Calculated properties

crystal & space group & system & functional & remark & result \\
\hline
In-on-Hf substitutional defect near the amorphous HfO2/amorphous In3GaZn2O8 heterointerface & - & 6-coordinated site (all O) in amorphous HfO2, 5.6 Å away from interface 2 & HSE06 hybrid DFT & one site in one model; a metastable level; involves a charge at which the stack's own anions bond to each other; this method missed its lab check & E(+1/0) − EV, with EV of amorphous In3GaZn2O8 1.52 eV; trap depth below the conduction band of amorphous In3GaZn2O8, +1/0 transition 0.75 eV; E(+1/0) − EV, with EV of amorphous HfO2 1.42 eV; trap depth below the conduction band of amorphous HfO2, +1/0 transition 4.13 eV \\
transition state of the gas-phase oxidative addition MoCp2 + GeH4 → MoH(GeH3)Cp2 & - & triplet channel & ωB97X-D3(BJ) & - & imag. freq. (abs. value) 199 cm^-1; sum of Hirshfeld atomic charges Σq over the fragment from reactant 1 0.13 e; net unpaired spin population on the atoms from the first reactant 1.86 \\
a single Co adatom on Cu(111) with Au in a quarter of its top layer & - & - & RPBE & the same calculation in r2SCAN+rVV10 missed its lab check on metal adatoms; the added element's arrangement is assumed & adatom adsorption energy E_ads (gas-phase atom as zero, negative if bound) -2.343 eV \\
initially bare Pd(111), after adsorbing 15.3 F per nm² & - & reaction HF(g) → F(surface) + 1/2 H2(g), 0.79 nm² cell & rev-vdW-DF2//r2SCAN+rVV10 & r2SCAN+rVV10 missed its lab check; a rebuilt layer, which a real surface needn't reach; its electronic state is in doubt; r2SCAN+rVV10's magnetism here may be an artefact & mean energy change of the reaction on going from zero to this coverage 0.76 eV \\
InP & F-43m & interstitial H at the In core of the Lomer edge dislocation, Burgers vector 1/2⟨110⟩, line along ⟨110⟩, glide plane (001), core structure: 5/7 ring, one defect per 16.7 Å of line & r2SCAN meta-GGA & the crystal between the cell's cores is strongly sheared & dNN(H) at the dislocation core, q = +1 1.88 Å; Löwdin atomic charge of H at the dislocation core (defect charge state +1) -0.14 e; distance from the dislocation core center to the most stable site, q = +1 1.4 Å; ΔV/V (Voronoi) of its most favorable site in the clean core (q = +1) 0.4 % \\
2H-AlN & - & substitutional Sc impurity at the Al site paired with a native N interstitial, charge +2, spin 1/2, about Cs symmetry, nucleus: N with 1 N at 1.18 Å, 1 Al at 1.93 Å and 1 Sc at 2.34 Å, part of the defect and with the most spin, mean of 2 alike & HSE06 hybrid DFT & - & ¹⁴N A-tensor eigenvalue of smallest magnitude -7.76 MHz; ¹⁴N A-tensor eigenvalue of intermediate magnitude -7.91 MHz; ¹⁴N hyperfine A-tensor eigenvalue with the largest absolute value 61.8 MHz; core-polarization contribution to the ¹⁴N isotropic hyperfine coupling constant -22.3 MHz \\
abstraction SiH(CH3)3(g) + CH3(g) → SiH(CH2)(CH3)2(g) + CH4(g) & - & - & ωB97X-D3(BJ) & - & ΔS_rxn at 298 K and 1 bar 9.2 J/(mol K); zero-point vibrational energy contribution to the heat of reaction 3.4 kJ mol⁻¹ \\
elementary step SiCl4(ads) → SiCl3(ads) + Cl(ads) on SiCl-precovered (3.8 nm⁻²) δ-Ni2Si(100) with Ni termination, indexed in the b < a < c setting & - & surface cell area 1.05 nm² & r2SCAN+rVV10//rev-vdW-DF2 & the same calculation in rev-vdW-DF2 missed its lab check on clean surfaces' barriers; the saddle is mainly another motion than the bond's breaking; the clean surface's value is doubtful & ΔETS relative to the clean surface (gas-phase reference for both) 0.04 eV \\
the reaction Si3H8* → SiH3SiH2* + SiH3* on Si-terminated C54-TiSi2(111) precovered with 4.4 CH3CH(CH3)O per nm² & - & 1.36 nm² cell & harmonic transition-state theory on optB88-vdW//rev-vdW-DF2 & the same calculation in rev-vdW-DF2 missed its lab check on clean surfaces' barriers; the layer has a lower arrangement that the search missed; the saddle has no imaginary mode on a rigid slab; the surface itself rearranges; counts from the reactant's rearranged layer; the top may be too high, as its layer is in a higher form than the reactant's; the search may have missed a lower arrangement of the layer & log10 of the reactive sticking coefficient at 300 °C, neglecting site blocking by the layer -26.2 \\
Ru(0001) with 0.25 ML of O in hcp hollows, (2×2) & - & band of the symmetric Ru-C stretch of CH bonded to two C and Ru (one mode per cell) at the reacting site after the step RuCp2 → Ru(C5H5)* + C5H5*, cell area 1.0 nm² & DFT (PBEsol) & not checked against measurements; the product may have lower forms & IR band intensity per simulation cell (electric field along the surface normal) 3.7 km/mol \\
the aqueous cleavage of the Si-Si bond of Si(SiH3)F2-SiH3 (a cluster model of silicon) by HO2⁻ (keeping its O-O bond) & - & 3 further explicit waters, etchant at 1 mol/L, associative path & r2SCAN-D4/SMD//B3LYP-D4 & this method missed its lab check; another of the molecules may react from a side branch more easily & Gibbs free energy barrier at 25 °C (largest rise from the reactants or any preceding minimum) 55.8 kJ mol⁻¹; log10 of the reaction rate per bond in 1/s from the Eyring equation at 25 °C with 1 M etchant 3.0 \\
polar orthorhombic Hf0.5Zr0.5O2(111) thin film (space group Pca2_1) with rhodium (111) top and bottom electrodes shorted together & - & 6 cation planes thick, ordered alloy, fcc Rh strained to fit the film, abrupt single-domain model, polarization counted from cubic fluorite, polarized from bottom to top, with one O vacancy just above cation plane 4 from the bottom (by its place in the cubic fluorite), on a site that is fourfold in the bulk, one per 45 Å², neutral cell, planes counted from the interface that the polarization points away from & r2SCAN+rVV10 & not checked against measurements & DOS at the Fermi level in cation layer 1 0.052 per eV per cation; DOS at the Fermi level in cation layer 2 0.0040 per eV per cation; DOS at the Fermi level in cation layer 3 0.032 per eV per cation; DOS at the Fermi level in cation layer 4 0.38 per eV per cation; DOS at the Fermi level in cation layer 5 0.15 per eV per cation; DOS at the Fermi level in cation layer 6 0.090 per eV per cation \\